Calculated properties

BaCdW2O8 (I-4m2) by DSH → calculated energy gap 6.52 eV
CSi9 (I-4) by HSE06 → calculated energy gap 1.34 eV
TiAgIn (F-43m) by WC (remark: doubtful: the gap is so narrow that the bands may be crossed or inverted) → calculated energy gap 0.08 eV
InAl5As3Sb3 (P3m1), -0.5% biaxial strain in the (11-20) plane by sX-LDA → calculated energy gap 0.66 eV
HfTi2Ga3 (P-3m1) by AM05 → calculated energy gap 0.00 eV
RbCsMgBrCl3 (I4mm), biaxial ε∥ = +1%, (001) plane by DD-r²SCANH → calculated energy gap 7.81 eV
ordered MgS0.5Se0.5 (R-3m), biaxial ε∥ = +1%, (0001) plane by GW (G0W0@PBE) → calculated energy gap 3.30 eV
ZrNbGe2Sb2 (P4mm) by optB86b-vdW → calculated energy gap 0.00 eV
MnPtF6 (R-3) by HSE06 → calculated energy gap 3.77 eV
alpha-Bi2SeO5 (Aem2) by HSE06+D3(BJ) → calculated energy gap 4.11 eV
KTlO (R-3m) by DD-RSH-CAM → calculated energy gap 2.24 eV
InGa2N3 (Imm2), under an applied pressure of 2.5 GPa by HSE06 → calculated energy gap 1.97 eV
AuGa7 (Fm-3m) by HSE12 → calculated energy gap 0.00 eV
CsRbLiInH6 (P3m1), (0001) in-plane biaxial strain of +1.6%, no out-of-plane cell relaxation by TASK → calculated energy gap 3.41 eV
Hf3Ta2NbC6 (P-3m1) by HSE12+SOC → calculated energy gap 0.00 eV
CuGaSiSe4 (I-4) by HSE06 → calculated energy gap 2.63 eV